Q: What does RPBE//rev-vdW-DF2 give for the reaction Ti(CH3)Cl3* → TiCl3* + CH3* on Al-terminated γ-TiAl(110) precovered with 3.7 CH3CH(CH2)CH3 per nm² (in-plane cell area 1.37 nm²) (remark: the saddle has no imaginary mode on a rigid slab; the layer rearranges into a higher form than its reference, and a lower one may exist; may include a further rebuilding of the surface)?
A: The E_TS(covered) − E_TS(clean), both relative to the gas phase is 3.12 eV.

Q: What does r²SCAN give for the Sn_Si-S_O complex in α-quartz SiO2 [No. 154] (μ_tot(q = +3) = 1 μB, μ_tot(q = +2) = 0 μB, q = +2 in a metastable atomic configuration) (remark: it has rearranged away from the named sites; one charge is never the lowest (negative U); an unsure charge correction; such energies were too low in their lab check)?
A: The vertical transition energy for radiative electron capture, initial charge state +3 is 4.41 eV and the vertical photoionisation energy for hole release from charge state +3 is 2.20 eV.

Task: estimate the GGA-PBEsol result for the band of the antisymmetric Mo-F stretch of F bonded to Mo (mixed with the motion of the slab's own bonds; 2 modes per cell) at the reacting site after the step N-H* + MoF6 → N-MoF5* + HF on (0001)-oriented β-Si3N4 with 6.0 NH2 and 6.0 NH surface species per nm² (in-plane cell area of 1.5 nm²) (remark: not checked against measurements; other bonds also changed, which the equation doesn't show; the product may have lower forms; less sure, as it couples to atoms that were held; rough, from few k-points).
Answer: IR intensity per cell summed over both in-plane directions 300 km/mol

Task: estimate the ωB97M-V/SMD//B3LYP-D4 result for Si-H oxidation in Si(SiH3)2(OH)-H by H2O2 with HF in water (Si cluster model) (3 more H2O in the explicit shell, preassociated etchant at 1 mol/L, alternative to the lowest route, oxidation via several elementary steps) (remark: this method missed its lab check).
Answer: Gibbs energy of activation at 25 °C taken as the largest increase from the reactants or any preceding minimum 118.4 kJ/mol

Task: estimate the DD-r²SCAN result for Be on Ga's site next to Zr on Ga's site in β-Ga2O3 [C2/m] (in its lowest form at each charge) (remark: not checked against measurements).
Answer: relaxation volume for q = +1, E_F at the VBM 2.4 Å³ and V_rel (q = +1, E_F = CBM) 9.6 Å³

Q: What does r²SCAN ΔSCF on r²SCAN+rVV10 geometries give for a Cl atom (bonded to W, and to Rh of the surface; one of 2 alike) of intact adsorbed WCl5 on bare Rh(111) (coverage 1.01 per nm²) (remark: not checked against measurements; includes a rearrangement of the slab; may be in another magnetic state; at best metastable, as a reacted form is lower)?
A: The ΔBE(Cl 2p3/2) vs. Cl bonded to H in HCl(g) (adsorbate-free surface work function Φ added) is -3.85 eV, the Cl 2p3/2 BE shift, initial-state part (adsorbate-free surface WF added, reference: Cl bonded to H in gas-phase HCl) is 0.87 eV and the electronic relaxation part of the work-function-corrected chlorine 2p3/2 XPS shift vs. Cl attached to H in HCl vapour (Φ of the adsorbate-free surface added) is -4.72 eV.

Task: estimate the harmonic transition-state theory on rev-vdW-DF2 result for the decomposition of surface-bound N₂H₄ to surface-bound NH₂NH and H on Ru(101̄5) with 5.9 coadsorbed C₂H₅ per nm² (lateral cell area: 1.35 nm²) (remark: this method missed its lab check on clean surfaces' barriers; the layer has a lower arrangement that the search missed; the barrier may be too high, as the path starts above the reactants' lowest state; the search may have missed a lower arrangement of the layer; any barrier to entering the layer is left out).
Answer: base-10 logarithm of the reaction probability per incident gas molecule at 300 °C, if not blocked by the layer -1.5

Q: What does r²SCAN give for a Ga atom (bonded to 6 O; 3.90 Å from the defect) at an O vacancy holding one H (charge -1; as H on metal; the missing O was bonded to 1 In, 2 Ga and 1 Zn; nearest metals Ga at 1.8 Å, In at 1.9 Å, Ga at 2.3 Å, Zn at 2.3 Å and Ga at 3.5 Å) in amorphous InGaZnO_x (In/Ga/Zn molar ratio 3/2/1) (remark: not checked against measurements; a learned potential made the glass; metals trap two of the electrons, and in HSE06 such forms are almost never as stable as charge +1; without the cell's charged background, about 0.2 eV higher per unit of positive charge; with the core hole its sign may differ)?
A: The Ga 1s XPS binding energy shift (initial-state approximation) referenced to the mean of all Ga sites in the defect-free film is -0.15 eV and the initial-state ΔBE(Ga 1s) vs. the same atom without the defect is -0.03 eV.

Q: What does HSE06 on r²SCAN geometries give for InGaZnO4 (R3m) with Te on 11.1% of the In sites (1.4×10²¹ cm⁻³) (crystal with Ga and Zn in separate layers, periodic array of neutral dopants, at the undoped r2SCAN lattice, site symmetry m, no spin-orbit coupling) (remark: not checked against measurements; another form is close in energy, and other methods may prefer it)?
A: The calculated center of gravity of the in-gap impurity band relative to the valence-band maximum is 1.07 eV, the calculated in-gap impurity band minimum (energy above the VBM) is 0.86 eV, the calculated E_top − E_VBM for the impurity band in the gap is 1.11 eV, the electron occupancy of the impurity band in the bandgap is 100 %, the percentage tellurium character of the dopant-induced band in the gap is 27 % and the contribution from the neighbours of Te to the impurity band in the band gap is 59 %.

Q: What does r²SCAN on r²SCAN+rVV10 geometries give for a surface F atom (bonded to Hf, and to Hf of the adsorbate; 1.9 Å below the adsorbate-free surface's top heavy atom) beside intact adsorbed HfCp(NMe2)3 on amorphous HfO2 surface with F at an areal density of 6.7 atoms/nm² (θ = 0.84 nm⁻²) (remark: one small patch, and a learned potential made the glass; the surface is metastable, as it has a lower form)?
A: The ground-state Bader charge of F is -0.78 e and the Bader charge on core-ionised F, counting the hole's positive charge is -0.04 e.

Task: estimate the LAK on r²SCAN geometries result for Zn2SnO4 (P4122) with Ce replacing 12.5% of the Sn atoms, i.e. 1.5×10²¹ Ce atoms per cm³ (periodic dopants in the neutral charge state, lattice vectors of the r2SCAN-relaxed undoped host, spin-orbit effects omitted) (remark: not checked against measurements).
Answer: doped-to-undoped conduction band velocity ratio at the filling level for one electron per dopant, corrected for supercell band folding 0.99, fraction of spectral weight remaining in the unfolded conduction band at the one-electron-per-dopant filling level 84 %, projection of the conduction band onto Ce atoms at the Fermi energy for one electron per dopant atom 4.6 % and CB weight on replaced host atom (undoped, at E_F for n = N_dopant) 2.8 %

Task: estimate the HSE06+D3(BJ)//r²SCAN+rVV10 result for Pd2 cluster adsorbed on clean GaAs(110) (unreacted on the surface) (remark: the same calculation in r2SCAN+rVV10 missed its lab check; an atom lies within the surface).
Answer: total energy difference, heaped or upright configuration minus flat-lying configuration 0.65 eV

Task: estimate the PBEsol on HSE06 geometries result for Al on Si's site next to B on Si's site in Si2N2O [Cmc21] (charge -1, spin 1/2, about C1 symmetry, nucleus: Si with 1 O at 1.61 Å and 3 N at 1.74 Å, 4.0 Å from the atom with the most spin) (remark: the isotropic part lacks core polarization).
Answer: A_iso(²⁹Si) -4.57 MHz and anisotropic ²⁹Si hyperfine constant b (A∥ = a + 2b) -0.89 MHz

Task: estimate the LAK on r²SCAN geometries result for an O atom (bonded to 4 Zn at 1.95 to 2.06 Å) (the higher in coupling of 2 such) in amorphous Ga-Zn mixed oxide with a molar Ga-to-Zn ratio of 1:5 (non-defective cell, melt-quench realization 6) (remark: such values missed their lab check; a learned potential made the glass).
Answer: nuclear quadrupole coupling constant C_Q of ¹⁷O 2.53 MHz

Task: estimate the DD-PBE0 on HSE06 geometries result for Ga on Zr's site next to a vacancy of O in monoclinic ZrO2 [P21/c] (charge -2, spin 1/2, on the O site with 3 Zr at a mean 2.09 Å, about C1 symmetry, nucleus: Zr with 7 O at 2.09 to 2.27 Å, 3.36 Å from the atom with the most spin) (remark: hardly checked against measurements for such a metal; the orbital term is left out, and may be large; the isotropic part lacks core polarization).
Answer: axial hyperfine parameter b of ⁹¹Zr (defined by A∥ = a + 2b) -3.28 MHz

Task: estimate the HSE result for Cr on Si's site in zinc-blende SiGe [F-43m] (an ordered alloy, charge -1, spin 3/2, about C3v symmetry, nucleus: Si with 4 Ge at 2.40 to 2.41 Å, 3.91 Å from the atom with the most spin, mean of 6 alike) (remark: may be spin-contaminated; the isotropic part lacks core polarization).
Answer: A_iso(²⁹Si) -3.41 MHz and anisotropic ²⁹Si hyperfine constant b (A∥ = a + 2b) 0.41 MHz

Q: What does RPBE + harmonic transition-state theory on rescaled r²SCAN geometries and vibrations give for I_i migration in TaN [No. 187] (resting configuration: I substituting for N, displaced N atom pushed off its site, maximum-diffusivity direction within the (001) plane, P_HI = P_H2 = 1 bar, dilute solution assumed, no compound formed) (remark: not checked against measurements; the small cell strains the interstitial, raising its energy; the small cell strains the saddle, raising its energy; one saddle of the network is mostly a move of host atoms, with an assumed prefactor; a lower path may have been missed)?
A: The log10 permeability in atoms/(m·s) at 100 °C is -263.1, the log10 permeability in atoms/(m·s) at 400 °C is -138.5 and the log10 permeability in atoms/(m·s) at 800 °C is -80.6.

Q: What does rev-vdW-DF2 give for gaseous Hg2I4 in the saturated vapor over solid HgI2 (layered P42/nmc structure, 8 f.u. per primitive cell) (remark: this method missed its lab check on differences between like compounds; melting and decomposition are ignored; this functional's sublimation energies depend on the pseudopotentials)?
A: The mole fraction x at the 1 Torr vapor-pressure temperature is 2.2e-05.

Task: estimate the r²SCAN+rVV10//rev-vdW-DF2 result for the elementary step Si3H8* ⟶ SiH3SiH2* + SiH3* on NiSi2(111) (Si termination) precovered with 5.2 CH2CHCH2/nm² (in-plane cell area 1.15 nm²) (remark: the same calculation in rev-vdW-DF2 missed its lab check on clean surfaces' barriers; the surface itself rearranges; the layer has a lower arrangement that the search missed; the search may have missed a lower arrangement of the layer; no saddle, and the path may rise further).
Answer: activation energy along the proposed path, from the adsorbed reactant 2.89 eV

Task: estimate the PBEsol on HSE06 geometries result for the Cl_O-Cl_O complex in α-Al2O3 (charge +1, spin 1/2, about C1 symmetry, nucleus: Cl with 3 Al at 2.13 to 2.28 Å, part of the defect, 2.86 Å from the atom with the most spin) (remark: this charge is never the stable one).
Answer: quadrupolar coupling constant C_Q of chlorine-35 -17.2 MHz and net spin within the atom's Voronoi cell 0.001 electrons

Q: What does HSE06 on r²SCAN geometries give for a Ga atom (bonded to 4 O; 3.82 Å from the defect) at interstitial H (charge -1; as a hydroxyl; nearest metals Zn at 2.4 Å, In at 2.5 Å, Zn at 2.7 Å, In at 2.9 Å and In at 3.0 Å) in amorphous InGaZnO_x (In/Ga/Zn molar ratio 2/1/2) (remark: such values missed their lab check; a learned potential made the glass; it may ionize in a larger cell; metals trap two of the electrons, and in HSE06 such forms are almost never as stable as charge +1)?
A: The NQCC C_Q for Ga-71 is 18.1 MHz.

Q: What does HSE06 ΔSCF give for a Zr atom (bonded to 5 O at 1.88 to 2.31 Å; 4.2 Å from the defect's centre; 2.0 Å into the amorphous Hf0.5Zr0.5O2 from the interface) at an O vacancy (charge +2; 5.6 Å into the amorphous Hf0.5Zr0.5O2 from the interface) in a stack of Hf0.5Zr0.5O2 on SiO2 (both amorphous) (remark: atoms' shifts narrowly missed their lab check; one small model of the interface; includes a wider rearrangement of the stack)?
A: The Zr 3d CLS vs. the same atom with the defect absent is 0.21 eV.

Q: What does ωB97M-V/C-PCM//B3LYP-D4 give for aq. H2SO5 oxidation of SiH3-GeH3 (Si-Ge bond, SiGe cluster model) (3 extra explicit H2O, preassociated etchant at 1 mol/L, concerted oxidation) (remark: this method missed its lab check)?
A: The ΔG of the reactant complex vs. separated reactants (25 °C) is 32.6 kJ/mol, the Gibbs energy of the transition state relative to the separated reactants (Si-O forms, Ge-O forms, Si-Ge breaks, O-O breaks and 2 H transfers, 25 °C) is 153.5 kJ/mol and the ΔG of the product complex vs. separated reactants (25 °C) is -416.4 kJ/mol.

Task: estimate the r²SCAN-D4/SMD//B3LYP-D4 result for the aqueous cleavage of the Si-H bond of Si(SiH3)2(OH)-H (a cluster model of silicon) by water (helped by H3PO4) (3 further explicit waters, etchant at 1 mol/L, associative path) (remark: this method missed its lab check).
Answer: Gibbs energy of activation at 25 °C taken as the largest increase from the reactants or any preceding minimum 92.5 kJ/mol and log10 of the pseudo-first-order Eyring rate constant per bond in s⁻¹ at 25 °C and 1 mol/L etchant -3.4

Q: What does GGA-PBEsol give for an isolated Co adatom on Ta(110) whose top layer contains Bi at a fraction of 1/4 (remark: not checked against measurements; the adatom is metastable, as it's lower once it enters or rearranges the surface; it may sink or react before it hops; probably depends on the cell's size; functionals disagree on its spin; the added element's arrangement is assumed)?
A: The lowest hopping diffusion barrier is 1.184 eV and the adatom–surface atom exchange barrier, E_ex is 0.172 eV.

Task: estimate the PW6B95-D3(BJ)//ωB97X-D3(BJ) result for the gas-phase protolysis SnCl2I2 + HI → SnClI3 + HCl.
Answer: ΔH_r(T = 298 K) -24.2 kJ/mol

Task: estimate the HISS + transition-state theory with r²SCAN prefactors result for O_i defect in amorphous In-Zn oxide, cation ratio In:Zn = 1:3 (average over sites) (remark: a learned potential made the glass; not checked against measurements; it may sooner change its charge at some sites; a lower hop is often missed).
Answer: log10 of the excess O²⁻ hopping rate in s⁻¹ over the lowest barrier, charge state -2, at 100 °C 3.2, log10 of the excess O²⁻ hopping rate in s⁻¹ over the lowest barrier, charge state -2, at 250 °C 6.0 and log10 of the excess O²⁻ hopping rate in s⁻¹ over the lowest barrier, charge state -2, at 400 °C 7.5

Task: estimate the r²SCAN+rVV10 result for the etch step CH3Cl(g) → CH3 (near the surface, with no covalent bond to it) + Cl (on 3 Mo) (CH3Cl breaking its C-Cl bond) on defective monolayer MoS2 (one top-layer V_S per 16 top S sites) (simulation cell of 1.40 nm²) (remark: charges from the smooth valence density).
Answer: transition-state Bader charge q of the reacting molybdenum atom 1.22 e, transition-state Bader charge q of the reacting carbon atom -0.14 e and transition-state Bader charge q of the reacting chlorine atom -0.42 e

Task: estimate the HSE06 on r²SCAN geometries result for Si on B's site at the As core of the 30° Shockley partial in BAs [F-43m] (Burgers vector 1/6⟨112⟩, line along ⟨110⟩, glide plane (111), core structure: glide set, with its core atoms paired along the line, one defect per 13.5 Å of line) (remark: the same calculation in r2SCAN missed its lab check in Si; includes the potential of a charged line, which depends on the cell).
Answer: defect–dislocation interaction energy, attraction counted as positive, Fermi energy 0.12 eV above the valence band edge 0.37 eV and defect–dislocation interaction energy, attraction counted as positive, Fermi energy 1.16 eV above the valence band edge 1.25 eV

Q: What does HSE give for near-interface H interstitial in Al2O3/Ge(001) (2.2 Å into the amorphous Al2O3 from interface 2, the lower (001) face of Ge against Al2O3, bonded to 1 O at charge +1, bonded to 1 O at charge -1) (remark: one site in one model; the H stays a proton, with its electrons on the stack's own atoms; this method missed its lab check)?
A: The defect level (+1/-1) above E_V of germanium is 0.62 eV, the E_CBM(Ge) − ε(+1/-1) is 0.04 eV, the (+1/-1) charge transition level above the a-Al2O3 VBM is 2.88 eV and the depth of the (+1/-1) defect level below the conduction band edge of amorphous Al2O3 is 2.55 eV.

Task: estimate the ωB97M-V/C-PCM//B3LYP-D4 result for the rupture of the Si–N linkage upon HF2⁻ attack on SiF3–N(SiH3)2 (a molecular model of silicon nitride) in aqueous media (6 additional explicit H₂O, etchant at 1 mol L⁻¹, associative reaction path) (remark: this method missed its lab check; no saddle was found, so a constrained structure stands in for it).
Answer: first transition-state free energy referenced to the reactants at infinite separation (silicon–fluorine bond formation, 25 °C) 39.1 kJ/mol

Q: What does r²SCAN with semicore states give for an O atom (bonded to 4 In at 2.14 to 2.48 Å) in In2O3 with an amorphous structure (non-defective cell, melt-quench realization 7) (remark: such values missed their lab check; a learned potential made the glass)?
A: The nuclear quadrupole coupling constant C_Q of ¹⁷O is 5.37 MHz.